Formula	Case	Functional	Remark	Result
dissociation of adsorbed HCOOH into adsorbed HCOO and H on CO-precovered Ru(10-15) (8.9 CO per nm²)	surface cell area 1.35 nm²	RPBE//rev-vdW-DF2	the layer rearranges into a higher form than its reference, and a lower one may exist; the search may have missed a lower arrangement of the layer; the reactant is unbound in this method, so this means little	activation barrier relative to the adsorbed reactant 0.72 eV
the reaction SiH3OC(CF3)(CHC(CF3)(O))* → SiH2OC(CF3)(CHC(CF3)(O))* + H* on Rh(100)	-	rev-vdW-DF2	this method missed its lab check; it probably has a faster way to split; the saddle is mainly another motion than the bond's breaking	activation barrier relative to the adsorbed reactant 0.13 eV; saddle-point energy with respect to the gaseous reactant -2.57 eV
the reaction CH3CH2I* → C2H5* + I* on Mo(110) precovered with 2.7 CH2CHCH2 per nm²	1.12 nm² cell	rev-vdW-DF2	this method missed its lab check on clean surfaces' barriers	activation barrier relative to the adsorbed reactant 0.26 eV; reverse Ea relative to isolated adsorbed products 2.26 eV; change in transition-state energy from the clean surface, with both energies relative to the gas 0.32 eV
reaction CH4* → CH3* + H* on Ir(211) precovered with 8.2 CH3 per nm²	surface cell area 1.09 nm²	RPBE//rev-vdW-DF2	the barrier may be too high, as the path starts above the reactants' lowest state	activation barrier relative to the adsorbed reactant 2.10 eV; reverse Ea relative to isolated adsorbed products 0.49 eV; saddle-point energy with respect to the gaseous reactant 2.17 eV; change in transition-state energy from the clean surface, with both energies relative to the gas 1.69 eV
the reaction Ru(C6H6)(chd)* → Ru(chd)* + C6H6* on Al/Ru-terminated RuAl(110)	chd: 1,3-cyclohexadiene	r2SCAN+rVV10//rev-vdW-DF2	the same calculation in rev-vdW-DF2 missed its lab check; the path may rise further; only an estimate, as no saddle converged; the slab's lower magnetic state isn't used	activation barrier relative to the adsorbed reactant 1.23 eV; saddle-point energy with respect to the gaseous reactant -0.04 eV
the reaction Al(CH3)F2* → Al(CH3)F* + F* on Al-terminated NiAl(100)	-	rev-vdW-DF2	this method missed its lab check	activation barrier relative to the adsorbed reactant 0.42 eV; saddle-point energy with respect to the gaseous reactant -2.09 eV